Crystal  Case  Theory  Remark  Thermochemical threshold at 0 K [eV]
gas-phase dissociative electron attachment e⁻ + ZnMe2(NCMe) → ZnMe(NCMe) + CH3⁻  NCMe: acetonitrile  CCSD(T)//ωB97X-D3(BJ)  not checked against measurements  3.15
the gas-phase dissociative ionization e⁻ + Mn(O2CH)2 → Mn(O2CH)⁺ + O2CH + 2 e⁻  -  CCSD(T)//ωB97X-D3(BJ)  not checked against measurements  12.42
gas-phase dissociative ionization e⁻ + YCl3(py) → YCl2(py)⁺ (rearranged) + Cl + 2 e⁻  py: pyridine  PBE0-D3(BJ)//ωB97X-D3(BJ)  not checked against measurements  10.78
the gas-phase dissociative ionization e⁻ + HfMe(NMe2) → HfMe + NMe2⁺ (rearranged) + 2 e⁻  -  CCSD(T)//ωB97X-D3(BJ)  not checked against measurements; the spin-orbit correction may lower a closed shell slightly too much  9.84
electron-attachment-induced ligand dissociation of gaseous MoCl5(thf) into MoCl5⁻ and THF  thf: tetrahydrofuran  PBE0-D3(BJ)//ωB97X-D3(BJ)  not checked against measurements  -3.26
gas-phase dissociative electron attachment e⁻ + In(OH)(Me-amd)2 → In(OH)(Me-amd) + Me-amd⁻  Me-amd: N,N'-dimethylacetamidinato  r²SCAN-D4//ωB97X-D3(BJ)  not checked against measurements  1.45
gas-phase dissociative ionization e⁻ + Pt(OH)(dmap) → Pt(OH)⁺ + dmap + 2 e⁻  dmap: 1-dimethylamino-2-propoxo  r²SCAN-D4//ωB97X-D3(BJ)  not checked against measurements  13.27
electron-impact ion-pair formation WCl5(THF) → WCl4(THF)⁺ + Cl⁻ in the gas phase  thf: tetrahydrofuran  B2GP-PLYP-D3(BJ)//ωB97X-D3(BJ)  not checked against measurements  6.51